Computed values

Crystal & Space group & Case & Functional & Calculated band gap [eV] \\
\hline
Ag2HgGeSe3Te & Cm & - & mBJ & 0.35 \\
Hf3Zn5 & Pmmm & - & OFR2 & 0.00 \\
MgPd5Ga2 & I4/mmm & - & HISS & 0.00 \\
Hf3PtSe8 & P1 & (001) in-plane biaxial strain of -3% & M06-SX & 1.04 \\